Relaxed structures from a DFT study of these cases:
- a 2-atom In cluster on bare cubic TaN(100), distorted
- a single In adatom on bare cubic TaN(100), distorted
- a 3-atom In cluster on bare cubic TaN(100), distorted
- a 4-atom In cluster on bare cubic TaN(100), distorted
- a 5-atom In cluster on bare cubic TaN(100), distorted
- a 6-atom In cluster on bare cubic TaN(100), distorted

They can include metastable forms and reference structures, such as a clean host or a free molecule. Learned potentials proposed many of the starting structures, and made any amorphous part.

A slab (InN48Ta48), relaxed in PBEsol with the first 32 atoms held:
97
Lattice="12.4087 0 0 0 12.4087 0 0 0 23.4" pbc="T T F"
N 0 0 2
N 3.102 0 2
N 6.204 0 2
N 9.307 0 2
Ta 1.551 1.551 2
Ta 4.653 1.551 2
Ta 7.755 1.551 2
Ta 10.858 1.551 2
N 0 3.102 2
N 3.102 3.102 2
N 6.204 3.102 2
N 9.307 3.102 2
Ta 1.551 4.653 2
Ta 4.653 4.653 2
Ta 7.755 4.653 2
Ta 10.858 4.653 2
N 0 6.204 2
N 3.102 6.204 2
N 6.204 6.204 2
N 9.307 6.204 2
Ta 1.551 7.755 2
Ta 4.653 7.755 2
Ta 7.755 7.755 2
Ta 10.858 7.755 2
N 0 9.306 2
N 3.102 9.306 2
N 6.204 9.306 2
N 9.307 9.306 2
Ta 1.551 10.858 2
Ta 4.653 10.858 2
Ta 7.755 10.858 2
Ta 10.858 10.858 2
Ta 2.949 0 4.115
Ta 9.143 0 4.142
N 4.637 1.388 4.13
N 10.844 1.376 4.115
N 1.551 1.72 4.126
N 7.762 1.719 4.114
Ta 3.239 3.099 4.149
N 1.553 4.486 4.114
N 7.766 4.482 4.111
N 4.642 4.825 4.123
N 10.839 4.824 4.116
Ta 2.956 6.204 4.139
Ta 9.139 6.205 4.145
N 4.642 7.584 4.123
N 10.839 7.584 4.116
N 1.553 7.923 4.114
N 7.766 7.927 4.111
Ta 3.239 9.309 4.149
N 1.551 10.688 4.126
N 7.762 10.689 4.113
N 4.637 11.021 4.13
N 10.844 11.032 4.116
Ta 0.123 0 4.207
Ta 6.311 0 4.192
Ta 6.088 3.102 4.207
Ta 9.454 3.099 4.152
Ta 12.292 3.096 4.208
Ta 0.111 6.204 4.192
Ta 6.326 6.204 4.183
Ta 6.088 9.307 4.207
Ta 9.454 9.309 4.152
Ta 12.291 9.312 4.208
N 3.121 0 6.225
Ta 7.696 1.581 6.203
Ta 10.912 1.589 6.207
Ta 4.728 4.593 6.212
Ta 7.692 4.625 6.204
Ta 10.923 4.623 6.209
Ta 1.481 4.693 6.202
Ta 1.481 7.716 6.202
Ta 4.728 7.816 6.212
Ta 7.691 7.783 6.204
Ta 10.924 7.785 6.208
Ta 7.695 10.827 6.203
Ta 10.912 10.819 6.207
Ta 1.455 1.521 6.26
Ta 4.743 1.648 6.268
Ta 4.743 10.761 6.268
Ta 1.455 10.887 6.26
N 9.28 0 6.383
N 3.096 3.125 6.388
N 3.106 6.204 6.386
N 9.29 6.204 6.38
N 3.096 9.284 6.388
N 6.209 0 6.497
N 9.32 3.109 6.454
N 6.196 6.204 6.545
N 9.32 9.299 6.454
N 12.334 0 6.565
N 0.022 3.108 6.617
N 12.372 6.204 6.606
N 0.022 9.301 6.617
N 6.24 3.116 6.69
N 6.24 9.293 6.69
In 3.193 0 8.558

A slab (InN48Ta48), relaxed in PBEsol with the first 32 atoms held:
97
Lattice="12.4087 0 0 0 12.4087 0 0 0 23.4" pbc="T T F"
N 0 0 2
N 3.102 0 2
N 6.204 0 2
N 9.307 0 2
Ta 1.551 1.551 2
Ta 4.653 1.551 2
Ta 7.755 1.551 2
Ta 10.858 1.551 2
N 0 3.102 2
N 3.102 3.102 2
N 6.204 3.102 2
N 9.307 3.102 2
Ta 1.551 4.653 2
Ta 4.653 4.653 2
Ta 7.755 4.653 2
Ta 10.858 4.653 2
N 0 6.204 2
N 3.102 6.204 2
N 6.204 6.204 2
N 9.307 6.204 2
Ta 1.551 7.755 2
Ta 4.653 7.755 2
Ta 7.755 7.755 2
Ta 10.858 7.755 2
N 0 9.306 2
N 3.102 9.306 2
N 6.204 9.306 2
N 9.307 9.306 2
Ta 1.551 10.858 2
Ta 4.653 10.858 2
Ta 7.755 10.858 2
Ta 10.858 10.858 2
Ta 2.949 0.003 4.139
Ta 9.159 0.004 4.143
N 4.646 1.379 4.114
N 10.856 1.379 4.129
N 1.567 1.726 4.118
N 7.774 1.717 4.13
Ta 3.268 3.102 4.136
Ta 9.473 3.102 4.109
N 1.567 4.478 4.118
N 7.774 4.487 4.13
N 4.646 4.824 4.114
N 10.856 4.824 4.13
Ta 2.949 6.201 4.139
Ta 9.159 6.199 4.143
N 4.642 7.582 4.112
N 10.854 7.583 4.114
N 1.572 7.927 4.121
N 7.773 7.93 4.126
Ta 3.272 9.306 4.138
Ta 9.466 9.306 4.132
N 1.572 10.685 4.121
N 7.773 10.682 4.126
N 4.643 11.031 4.112
N 10.854 11.029 4.114
Ta 0.115 0.008 4.217
Ta 6.324 0 4.212
Ta 6.103 3.102 4.201
Ta 12.286 3.102 4.217
Ta 0.115 6.196 4.217
Ta 6.324 6.204 4.212
Ta 6.088 9.306 4.195
Ta 12.299 9.306 4.201
Ta 1.486 1.503 6.208
Ta 4.723 1.537 6.199
N 9.292 3.102 6.212
Ta 1.486 4.701 6.208
Ta 4.722 4.667 6.199
Ta 1.472 7.718 6.209
Ta 4.726 7.746 6.201
Ta 7.671 7.702 6.213
Ta 10.93 7.789 6.199
Ta 10.93 10.824 6.199
Ta 1.472 10.895 6.209
Ta 4.726 10.867 6.201
Ta 7.671 10.911 6.212
Ta 7.661 1.456 6.27
Ta 10.958 1.574 6.262
Ta 10.958 4.63 6.263
Ta 7.661 4.749 6.269
N 3.131 3.102 6.375
N 3.089 6.212 6.429
N 9.307 6.23 6.377
N 3.12 9.306 6.376
N 9.313 9.306 6.375
N 3.09 12.401 6.429
N 9.307 12.383 6.377
N 6.209 3.102 6.513
N 0.078 3.102 6.565
N 12.381 6.21 6.635
N 0.038 9.306 6.605
N 6.22 9.306 6.576
N 12.381 12.402 6.635
N 6.161 6.218 6.678
N 6.162 12.395 6.678
In 9.227 3.103 8.543

A slab (InN48Ta48, net moment 0.1 μB), relaxed in r2SCAN+rVV10 with the first 32 atoms held:
97
Lattice="12.4087 0 0 0 12.4087 0 0 0 23.4" pbc="T T F"
N 0 0 2
N 3.102 0 2
N 6.204 0 2
N 9.307 0 2
Ta 1.551 1.551 2
Ta 4.653 1.551 2
Ta 7.755 1.551 2
Ta 10.858 1.551 2
N 0 3.102 2
N 3.102 3.102 2
N 6.204 3.102 2
N 9.307 3.102 2
Ta 1.551 4.653 2
Ta 4.653 4.653 2
Ta 7.755 4.653 2
Ta 10.858 4.653 2
N 0 6.204 2
N 3.102 6.204 2
N 6.204 6.204 2
N 9.307 6.204 2
Ta 1.551 7.755 2
Ta 4.653 7.755 2
Ta 7.755 7.755 2
Ta 10.858 7.755 2
N 0 9.306 2
N 3.102 9.306 2
N 6.204 9.306 2
N 9.307 9.306 2
Ta 1.551 10.858 2
Ta 4.653 10.858 2
Ta 7.755 10.858 2
Ta 10.858 10.858 2
Ta 2.901 0.016 4.137
Ta 9.156 0.007 4.125
N 4.626 1.373 4.135
N 7.769 1.724 4.144
N 1.569 1.758 4.112
Ta 3.306 3.11 4.14
Ta 9.462 3.108 4.099
N 1.572 4.465 4.137
N 7.77 4.498 4.144
N 4.622 4.849 4.108
Ta 2.899 6.207 4.14
Ta 9.156 6.214 4.123
N 4.618 7.573 4.127
N 10.857 7.596 4.15
N 7.764 7.943 4.14
N 1.588 7.951 4.107
Ta 3.315 9.316 4.143
Ta 9.459 9.315 4.115
N 1.59 10.68 4.129
N 10.855 11.038 4.134
N 4.621 11.059 4.103
Ta 0.131 0.014 4.229
N 10.849 1.386 4.165
Ta 6.081 3.109 4.209
N 10.846 4.837 4.16
Ta 0.128 6.201 4.23
Ta 6.306 6.211 4.25
Ta 6.066 9.314 4.203
Ta 12.312 9.314 4.247
N 7.764 10.69 4.157
Ta 6.31 0.01 4.257
Ta 12.28 3.111 4.273
Ta 1.479 1.52 6.206
Ta 4.751 1.504 6.224
N 9.266 3.105 6.202
Ta 1.484 4.671 6.221
Ta 4.756 4.695 6.209
Ta 4.748 7.701 6.226
Ta 7.641 7.664 6.232
Ta 1.448 7.773 6.211
Ta 10.959 7.843 6.237
Ta 1.452 10.827 6.224
Ta 10.965 10.76 6.229
Ta 4.75 10.893 6.21
Ta 7.65 10.942 6.239
Ta 7.649 1.427 6.301
Ta 10.976 1.653 6.31
Ta 10.981 4.543 6.312
Ta 7.647 4.776 6.298
N 9.304 6.239 6.338
N 9.308 12.379 6.338
N 3.152 3.103 6.366
N 3.072 6.214 6.408
N 3.13 9.306 6.368
N 9.307 9.308 6.358
N 3.071 12.399 6.405
N 6.212 3.102 6.517
N 12.367 0 6.604
N 12.365 6.199 6.606
N 6.223 9.304 6.575
N 0.137 3.098 6.688
N 6.159 6.214 6.825
N 0.047 9.302 6.792
N 6.156 12.392 6.807
In 9.177 3.099 8.536

A slab (InN48Ta48), relaxed in RPBE with the first 32 atoms held:
97
Lattice="12.4087 0 0 0 12.4087 0 0 0 23.4" pbc="T T F"
N 0 0 2
N 3.102 0 2
N 6.204 0 2
N 9.307 0 2
Ta 1.551 1.551 2
Ta 4.653 1.551 2
Ta 7.755 1.551 2
Ta 10.858 1.551 2
N 0 3.102 2
N 3.102 3.102 2
N 6.204 3.102 2
N 9.307 3.102 2
Ta 1.551 4.653 2
Ta 4.653 4.653 2
Ta 7.755 4.653 2
Ta 10.858 4.653 2
N 0 6.204 2
N 3.102 6.204 2
N 6.204 6.204 2
N 9.307 6.204 2
Ta 1.551 7.755 2
Ta 4.653 7.755 2
Ta 7.755 7.755 2
Ta 10.858 7.755 2
N 0 9.306 2
N 3.102 9.306 2
N 6.204 9.306 2
N 9.307 9.306 2
Ta 1.551 10.858 2
Ta 4.653 10.858 2
Ta 7.755 10.858 2
Ta 10.858 10.858 2
Ta 2.94 0.003 4.189
Ta 9.173 0.002 4.18
N 4.634 1.387 4.158
N 10.853 1.392 4.189
N 1.561 1.724 4.17
N 7.769 1.704 4.186
Ta 3.267 3.102 4.189
Ta 9.447 3.102 4.156
N 1.561 4.48 4.17
N 7.769 4.5 4.186
N 4.634 4.817 4.158
N 10.853 4.812 4.189
Ta 2.94 6.202 4.188
Ta 9.173 6.202 4.18
N 4.632 7.588 4.159
N 10.855 7.598 4.171
N 1.572 7.924 4.168
N 7.765 7.917 4.187
Ta 3.276 9.306 4.192
Ta 6.085 9.306 4.249
Ta 9.44 9.306 4.175
N 1.572 10.689 4.168
N 7.765 10.696 4.187
N 4.632 11.024 4.159
N 10.855 11.014 4.171
Ta 0.111 0.006 4.284
Ta 6.296 0 4.285
Ta 6.1 3.102 4.254
Ta 12.292 3.102 4.309
Ta 0.111 6.198 4.284
Ta 6.296 6.204 4.285
Ta 12.316 9.306 4.279
Ta 1.486 1.527 6.31
Ta 4.736 1.488 6.304
N 9.277 3.102 6.31
Ta 1.486 4.677 6.31
Ta 4.736 4.716 6.304
Ta 4.738 7.701 6.312
Ta 7.65 7.68 6.322
Ta 1.463 7.755 6.316
Ta 10.945 7.822 6.311
Ta 10.945 10.791 6.311
Ta 1.462 10.858 6.316
Ta 4.738 10.912 6.313
Ta 7.65 10.933 6.322
Ta 7.644 1.435 6.384
Ta 10.96 1.603 6.376
Ta 10.96 4.601 6.376
Ta 7.644 4.769 6.384
N 3.137 3.102 6.457
N 3.074 6.213 6.543
N 9.311 6.229 6.452
N 3.125 9.306 6.458
N 9.298 9.306 6.459
N 3.074 12.4 6.543
N 9.311 12.384 6.452
N 6.197 3.102 6.613
N 6.21 9.306 6.686
N 0.089 3.102 6.771
N 12.38 6.208 6.769
N 12.38 12.405 6.769
N 0.036 9.306 6.864
N 6.17 6.217 6.966
N 6.17 12.396 6.967
In 9.193 3.102 8.765

A slab (In2N48Ta48), relaxed in PBEsol with the first 32 atoms held:
98
Lattice="12.4087 0 0 0 12.4087 0 0 0 23.4" pbc="T T F"
N 0 0 2
N 3.102 0 2
N 6.204 0 2
N 9.307 0 2
Ta 1.551 1.551 2
Ta 4.653 1.551 2
Ta 7.755 1.551 2
Ta 10.858 1.551 2
N 0 3.102 2
N 3.102 3.102 2
N 6.204 3.102 2
N 9.307 3.102 2
Ta 1.551 4.653 2
Ta 4.653 4.653 2
Ta 7.755 4.653 2
Ta 10.858 4.653 2
N 0 6.204 2
N 3.102 6.204 2
N 6.204 6.204 2
N 9.307 6.204 2
Ta 1.551 7.755 2
Ta 4.653 7.755 2
Ta 7.755 7.755 2
Ta 10.858 7.755 2
N 0 9.306 2
N 3.102 9.306 2
N 6.204 9.306 2
N 9.307 9.306 2
Ta 1.551 10.858 2
Ta 4.653 10.858 2
Ta 7.755 10.858 2
Ta 10.858 10.858 2
Ta 2.949 0.003 4.111
N 4.646 1.384 4.13
N 10.84 1.379 4.116
N 1.554 1.724 4.129
N 7.772 1.723 4.119
Ta 3.249 3.093 4.136
Ta 9.473 3.104 4.139
N 1.56 4.485 4.126
N 7.77 4.48 4.114
N 4.644 4.821 4.126
N 10.843 4.826 4.114
Ta 2.956 6.213 4.135
Ta 9.139 6.202 4.138
N 4.65 7.582 4.129
N 10.841 7.583 4.119
N 1.558 7.922 4.13
N 7.773 7.927 4.116
Ta 3.255 9.303 4.111
Ta 9.473 9.309 4.138
N 1.558 10.696 4.131
N 7.767 10.681 4.113
N 4.646 11.018 4.131
N 10.846 11.034 4.113
Ta 9.14 12.405 4.138
Ta 0.118 0.006 4.22
Ta 6.094 3.098 4.214
Ta 12.292 3.097 4.211
Ta 0.11 6.208 4.213
Ta 6.321 6.209 4.211
Ta 6.087 9.3 4.22
Ta 12.297 9.31 4.208
Ta 6.316 12.404 4.208
Ta 7.683 1.567 6.206
Ta 10.913 1.563 6.204
Ta 4.74 4.593 6.212
Ta 7.683 4.646 6.208
Ta 1.464 4.713 6.211
Ta 10.93 4.66 6.208
Ta 7.7 7.743 6.204
Ta 10.93 7.739 6.206
N 3.078 9.324 6.235
Ta 7.708 10.855 6.197
Ta 10.905 10.859 6.198
N 3.126 12.391 6.235
Ta 1.447 1.48 6.262
Ta 4.745 1.643 6.261
Ta 1.459 7.662 6.261
Ta 4.758 7.826 6.262
Ta 4.787 10.769 6.279
Ta 1.417 10.945 6.278
N 9.274 0.011 6.409
N 3.096 3.117 6.352
N 9.326 3.11 6.414
N 3.108 6.189 6.352
N 9.287 6.196 6.413
N 9.339 9.295 6.41
N 6.211 0.002 6.529
N 12.402 9.304 6.529
N 12.307 0.014 6.627
N 0.018 3.102 6.582
N 6.186 6.204 6.582
N 6.306 9.292 6.628
N 6.25 3.115 6.678
N 12.363 6.191 6.677
In 3.199 0.014 8.602
In 3.005 9.292 8.602

A slab (In2N48Ta48, net moment 0.3 μB), relaxed in r2SCAN+rVV10 with the first 32 atoms held:
98
Lattice="12.4087 0 0 0 12.4087 0 0 0 23.4" pbc="T T F"
N 0 0 2
N 3.102 0 2
N 6.204 0 2
N 9.307 0 2
Ta 1.551 1.551 2
Ta 4.653 1.551 2
Ta 7.755 1.551 2
Ta 10.858 1.551 2
N 0 3.102 2
N 3.102 3.102 2
N 6.204 3.102 2
N 9.307 3.102 2
Ta 1.551 4.653 2
Ta 4.653 4.653 2
Ta 7.755 4.653 2
Ta 10.858 4.653 2
N 0 6.204 2
N 3.102 6.204 2
N 6.204 6.204 2
N 9.307 6.204 2
Ta 1.551 7.755 2
Ta 4.653 7.755 2
Ta 7.755 7.755 2
Ta 10.858 7.755 2
N 0 9.306 2
N 3.102 9.306 2
N 6.204 9.306 2
N 9.307 9.306 2
Ta 1.551 10.858 2
Ta 4.653 10.858 2
Ta 7.755 10.858 2
Ta 10.858 10.858 2
Ta 2.892 0.006 4.125
Ta 9.158 0.01 4.126
N 4.633 1.363 4.121
N 1.591 1.748 4.124
N 7.76 1.733 4.135
Ta 3.315 3.099 4.148
Ta 9.458 3.111 4.121
N 1.594 4.47 4.126
N 10.852 4.829 4.133
N 4.608 4.85 4.111
Ta 2.89 6.22 4.148
Ta 9.156 6.205 4.12
N 4.617 7.574 4.124
N 7.765 7.926 4.133
N 1.573 7.957 4.118
Ta 3.313 9.317 4.125
Ta 9.455 9.307 4.127
N 1.576 10.681 4.126
N 7.765 10.689 4.147
N 4.631 11.049 4.128
N 10.849 11.04 4.121
Ta 0.148 0.014 4.216
N 10.847 1.391 4.156
Ta 6.059 3.11 4.213
Ta 12.326 3.097 4.25
N 7.765 4.489 4.16
Ta 0.148 6.211 4.218
Ta 6.29 6.21 4.247
N 10.852 7.586 4.163
Ta 6.056 9.307 4.22
Ta 12.313 9.312 4.27
Ta 6.3 12.406 4.272
Ta 7.675 1.47 6.222
Ta 10.964 1.64 6.245
Ta 1.452 4.612 6.225
Ta 10.967 4.556 6.233
Ta 4.759 4.692 6.218
Ta 7.649 4.738 6.248
Ta 7.649 7.652 6.233
Ta 10.938 7.822 6.238
N 3.113 9.315 6.238
Ta 10.929 10.778 6.214
Ta 7.686 10.922 6.229
N 3.093 12.394 6.237
Ta 1.43 1.589 6.273
Ta 4.753 1.578 6.267
Ta 1.456 7.722 6.266
Ta 4.778 7.709 6.273
Ta 4.802 10.844 6.292
Ta 1.401 10.865 6.286
N 9.311 0.008 6.386
N 3.127 3.123 6.356
N 9.309 3.106 6.379
N 3.082 6.181 6.354
N 9.306 6.197 6.38
N 9.304 9.293 6.388
N 12.326 0.012 6.573
N 6.257 3.111 6.607
N 12.357 6.189 6.608
N 6.288 9.287 6.574
N 6.193 0.007 6.687
N 0.013 9.292 6.685
N 0.027 3.111 6.84
N 6.181 6.192 6.849
In 3.102 9.301 8.61
In 3.093 12.407 8.606

A slab (In2N48Ta48, net moment 0.1 μB), relaxed in RPBE with the first 32 atoms held:
98
Lattice="12.4087 0 0 0 12.4087 0 0 0 23.4" pbc="T T F"
N 0 0 2
N 3.102 0 2
N 6.204 0 2
N 9.307 0 2
Ta 1.551 1.551 2
Ta 4.653 1.551 2
Ta 7.755 1.551 2
Ta 10.858 1.551 2
N 0 3.102 2
N 3.102 3.102 2
N 6.204 3.102 2
N 9.307 3.102 2
Ta 1.551 4.653 2
Ta 4.653 4.653 2
Ta 7.755 4.653 2
Ta 10.858 4.653 2
N 0 6.204 2
N 3.102 6.204 2
N 6.204 6.204 2
N 9.307 6.204 2
Ta 1.551 7.755 2
Ta 4.653 7.755 2
Ta 7.755 7.755 2
Ta 10.858 7.755 2
N 0 9.306 2
N 3.102 9.306 2
N 6.204 9.306 2
N 9.307 9.306 2
Ta 1.551 10.858 2
Ta 4.653 10.858 2
Ta 7.755 10.858 2
Ta 10.858 10.858 2
Ta 2.97 0 4.159
N 4.648 1.393 4.192
N 10.848 1.378 4.164
N 1.557 1.711 4.187
N 7.784 1.71 4.166
Ta 3.239 3.089 4.173
Ta 9.479 3.098 4.195
N 1.564 4.499 4.182
N 7.783 4.485 4.158
N 4.64 4.809 4.182
N 10.829 4.821 4.158
Ta 2.966 6.218 4.172
Ta 9.131 6.207 4.193
N 4.648 7.596 4.188
N 10.827 7.596 4.167
N 1.555 7.913 4.192
N 7.767 7.929 4.164
Ta 3.233 9.306 4.16
Ta 9.47 9.318 4.189
N 1.555 10.708 4.188
N 7.758 10.685 4.162
N 4.648 11.007 4.188
N 10.856 11.031 4.161
Ta 9.143 12.399 4.189
Ta 0.115 0.006 4.311
Ta 6.313 -0.001 4.273
Ta 6.12 3.097 4.274
Ta 12.299 3.101 4.273
Ta 0.083 6.209 4.274
Ta 6.316 6.205 4.267
Ta 6.091 9.301 4.311
Ta 12.299 9.307 4.277
Ta 10.917 1.544 6.307
Ta 7.665 1.62 6.316
Ta 4.764 4.569 6.321
Ta 7.668 4.602 6.317
Ta 1.442 4.737 6.321
Ta 10.945 4.7 6.318
Ta 10.947 7.689 6.317
Ta 7.694 7.77 6.306
N 3.071 9.313 6.341
Ta 7.696 10.838 6.3
Ta 10.913 10.871 6.299
N 3.135 12.401 6.337
Ta 1.446 1.468 6.378
Ta 4.771 1.663 6.376
N 3.097 3.12 6.427
N 3.108 6.187 6.425
Ta 1.434 7.645 6.375
Ta 4.759 7.839 6.376
Ta 4.775 10.767 6.392
Ta 1.43 10.947 6.392
N 9.268 0.012 6.5
N 9.336 3.112 6.52
N 9.277 6.194 6.511
N 9.344 9.295 6.508
N 6.214 0.007 6.653
N 0.018 3.101 6.708
N 6.189 6.206 6.7
N 12.401 9.3 6.659
N 12.311 0.007 6.825
N 6.297 9.299 6.838
N 6.242 3.12 6.983
N 12.37 6.187 6.976
In 3.185 0.06 8.849
In 3.008 9.249 8.855

A slab (In3N48Ta48), relaxed in PBEsol with the first 32 atoms held:
99
Lattice="12.4087 0 0 0 12.4087 0 0 0 23.4" pbc="T T F"
N 0 0 2
N 3.102 0 2
N 6.204 0 2
N 9.307 0 2
Ta 1.551 1.551 2
Ta 4.653 1.551 2
Ta 7.755 1.551 2
Ta 10.858 1.551 2
N 0 3.102 2
N 3.102 3.102 2
N 6.204 3.102 2
N 9.307 3.102 2
Ta 1.551 4.653 2
Ta 4.653 4.653 2
Ta 7.755 4.653 2
Ta 10.858 4.653 2
N 0 6.204 2
N 3.102 6.204 2
N 6.204 6.204 2
N 9.307 6.204 2
Ta 1.551 7.755 2
Ta 4.653 7.755 2
Ta 7.755 7.755 2
Ta 10.858 7.755 2
N 0 9.306 2
N 3.102 9.306 2
N 6.204 9.306 2
N 9.307 9.306 2
Ta 1.551 10.858 2
Ta 4.653 10.858 2
Ta 7.755 10.858 2
Ta 10.858 10.858 2
Ta 2.95 0 4.118
Ta 9.145 0 4.14
N 4.652 1.387 4.13
N 10.843 1.379 4.113
N 1.562 1.714 4.129
N 7.771 1.727 4.115
Ta 3.257 3.101 4.116
Ta 9.48 3.104 4.137
N 1.566 4.487 4.133
N 7.773 4.484 4.113
N 4.649 4.822 4.129
N 10.849 4.824 4.116
Ta 2.956 6.204 4.148
Ta 9.151 6.204 4.144
N 4.649 7.586 4.129
N 10.849 7.585 4.116
N 1.566 7.921 4.133
N 7.773 7.925 4.113
Ta 3.257 9.307 4.116
Ta 9.48 9.304 4.136
N 1.562 10.694 4.129
N 7.771 10.681 4.115
N 4.652 11.021 4.13
N 10.843 11.029 4.113
Ta 0.117 0 4.215
Ta 6.32 0 4.211
Ta 6.085 3.106 4.218
Ta 12.301 3.099 4.197
Ta 0.116 6.204 4.217
Ta 6.316 6.204 4.223
Ta 6.085 9.302 4.218
Ta 12.301 9.31 4.196
N 3.12 0 6.25
Ta 7.711 1.546 6.199
Ta 10.902 1.528 6.196
N 3.075 3.074 6.245
Ta 7.705 4.673 6.204
Ta 10.926 4.694 6.206
Ta 7.705 7.735 6.204
Ta 10.926 7.715 6.206
N 3.075 9.335 6.245
Ta 7.711 10.863 6.199
Ta 10.902 10.88 6.196
Ta 1.414 1.464 6.274
Ta 4.788 1.637 6.271
Ta 4.758 4.58 6.265
Ta 1.451 4.742 6.264
N 3.106 6.204 6.349
Ta 1.451 7.665 6.263
Ta 4.758 7.829 6.265
Ta 4.788 10.772 6.271
Ta 1.414 10.944 6.274
N 9.278 0 6.444
N 9.339 3.113 6.394
N 9.339 9.295 6.394
N 6.221 0 6.543
N 12.388 3.104 6.511
N 9.289 6.204 6.455
N 12.388 9.305 6.511
N 6.312 3.114 6.61
N 6.184 6.204 6.59
N 6.312 9.294 6.61
N 12.305 0 6.666
N 12.366 6.204 6.724
In 3.199 0 8.613
In 3.022 3.145 8.636
In 3.021 9.264 8.636

A slab (In3N48Ta48), relaxed in PBEsol with the first 32 atoms held:
99
Lattice="12.4087 0 0 0 12.4087 0 0 0 23.4" pbc="T T F"
N 0 0 2
N 3.102 0 2
N 6.204 0 2
N 9.307 0 2
Ta 1.551 1.551 2
Ta 4.653 1.551 2
Ta 7.755 1.551 2
Ta 10.858 1.551 2
N 0 3.102 2
N 3.102 3.102 2
N 6.204 3.102 2
N 9.307 3.102 2
Ta 1.551 4.653 2
Ta 4.653 4.653 2
Ta 7.755 4.653 2
Ta 10.858 4.653 2
N 0 6.204 2
N 3.102 6.204 2
N 6.204 6.204 2
N 9.307 6.204 2
Ta 1.551 7.755 2
Ta 4.653 7.755 2
Ta 7.755 7.755 2
Ta 10.858 7.755 2
N 0 9.306 2
N 3.102 9.306 2
N 6.204 9.306 2
N 9.307 9.306 2
Ta 1.551 10.858 2
Ta 4.653 10.858 2
Ta 7.755 10.858 2
Ta 10.858 10.858 2
Ta 6.378 0.002 4.139
N 4.67 1.38 4.113
N 10.872 1.385 4.133
N 1.545 1.721 4.129
N 7.744 1.722 4.115
Ta 6.044 3.102 4.147
Ta 12.261 3.102 4.148
N 1.546 4.483 4.129
N 7.744 4.482 4.115
N 4.67 4.824 4.113
N 10.872 4.819 4.133
Ta 0.154 6.205 4.118
Ta 6.378 6.203 4.139
N 4.668 7.579 4.115
N 10.867 7.592 4.128
N 1.549 7.919 4.13
N 7.741 7.928 4.112
Ta 6.04 9.306 4.142
Ta 12.256 9.306 4.119
N 1.549 10.693 4.13
N 7.741 10.685 4.112
N 4.669 11.034 4.115
N 10.867 11.021 4.128
Ta 0.154 12.407 4.118
Ta 2.982 0.004 4.217
Ta 3.215 3.102 4.218
Ta 9.421 3.102 4.212
Ta 2.982 6.2 4.217
Ta 9.196 6.207 4.196
Ta 3.219 9.306 4.209
Ta 9.424 9.306 4.214
Ta 9.196 12.406 4.196
Ta 4.603 1.563 6.204
Ta 7.826 1.601 6.207
Ta 4.603 4.641 6.204
Ta 7.826 4.604 6.207
N 12.379 6.232 6.245
Ta 4.609 7.755 6.199
Ta 7.798 7.781 6.196
N 0.019 9.306 6.249
Ta 7.798 10.832 6.196
Ta 4.609 10.858 6.199
N 12.378 12.38 6.245
Ta 1.657 1.474 6.266
Ta 10.754 1.642 6.264
N 0.004 3.102 6.346
Ta 10.754 4.562 6.264
Ta 1.656 4.73 6.266
Ta 1.687 7.666 6.272
Ta 10.72 7.843 6.273
Ta 10.72 10.77 6.273
Ta 1.687 10.947 6.272
N 6.237 0.012 6.396
N 6.237 6.192 6.396
N 6.173 9.306 6.444
N 9.284 0.002 6.507
N 6.186 3.102 6.453
N 9.284 6.202 6.507
N 3.119 9.306 6.536
N 3.209 0.011 6.619
N 3.082 3.102 6.581
N 3.209 6.193 6.619
N 9.265 3.102 6.74
N 9.203 9.306 6.665
In 12.33 0.047 8.636
In 12.33 6.157 8.636
In 0.094 9.306 8.612

A slab (In3N48Ta48, net moment 0.2 μB), relaxed in r2SCAN+rVV10 with the first 32 atoms held:
99
Lattice="12.4087 0 0 0 12.4087 0 0 0 23.4" pbc="T T F"
N 0 0 2
N 3.102 0 2
N 6.204 0 2
N 9.307 0 2
Ta 1.551 1.551 2
Ta 4.653 1.551 2
Ta 7.755 1.551 2
Ta 10.858 1.551 2
N 0 3.102 2
N 3.102 3.102 2
N 6.204 3.102 2
N 9.307 3.102 2
Ta 1.551 4.653 2
Ta 4.653 4.653 2
Ta 7.755 4.653 2
Ta 10.858 4.653 2
N 0 6.204 2
N 3.102 6.204 2
N 6.204 6.204 2
N 9.307 6.204 2
Ta 1.551 7.755 2
Ta 4.653 7.755 2
Ta 7.755 7.755 2
Ta 10.858 7.755 2
N 0 9.306 2
N 3.102 9.306 2
N 6.204 9.306 2
N 9.307 9.306 2
Ta 1.551 10.858 2
Ta 4.653 10.858 2
Ta 7.755 10.858 2
Ta 10.858 10.858 2
Ta 2.947 0.004 4.112
Ta 9.113 0.011 4.134
N 4.652 1.392 4.142
N 10.833 1.37 4.133
N 1.56 1.724 4.143
N 7.773 1.754 4.111
Ta 3.259 3.107 4.109
Ta 9.511 3.106 4.138
N 7.782 4.474 4.135
N 10.824 4.841 4.112
Ta 2.937 6.207 4.13
Ta 9.113 6.214 4.141
N 4.641 7.591 4.147
N 10.823 7.583 4.132
N 7.775 7.952 4.107
Ta 3.261 9.318 4.108
Ta 9.509 9.318 4.138
N 1.556 10.7 4.136
N 7.778 10.675 4.141
N 10.832 11.055 4.106
Ta 6.334 0.005 4.233
Ta 12.284 3.104 4.207
N 1.56 4.487 4.151
N 4.638 4.837 4.156
Ta 0.097 6.213 4.242
Ta 6.32 6.209 4.247
N 1.566 7.936 4.152
Ta 12.285 9.314 4.204
N 4.651 11.038 4.151
Ta 0.112 0.01 4.256
Ta 6.078 3.12 4.262
Ta 6.079 9.312 4.262
Ta 7.691 1.538 6.201
Ta 10.918 1.517 6.217
N 3.063 3.08 6.239
Ta 7.692 4.666 6.223
Ta 10.957 4.723 6.219
Ta 7.69 7.724 6.206
Ta 10.953 7.678 6.231
N 3.063 9.339 6.237
Ta 7.694 10.854 6.221
Ta 10.924 10.879 6.199
N 3.116 0.006 6.25
Ta 1.398 1.449 6.298
Ta 4.796 1.669 6.298
Ta 4.774 4.542 6.306
Ta 1.423 4.77 6.289
N 3.087 6.211 6.325
Ta 1.417 7.642 6.291
Ta 4.768 7.868 6.301
Ta 4.802 10.741 6.305
Ta 1.405 10.968 6.292
N 9.342 3.116 6.37
N 9.282 6.203 6.449
N 9.342 9.295 6.37
N 9.269 12.407 6.433
N 12.39 3.105 6.526
N 12.391 9.304 6.525
N 6.199 -0.001 6.57
N 6.16 6.204 6.619
N 6.345 3.107 6.692
N 6.345 9.29 6.69
N 12.287 12.406 6.756
N 12.362 6.202 6.891
In 3.209 0.003 8.616
In 3.015 3.148 8.639
In 3.012 9.266 8.636
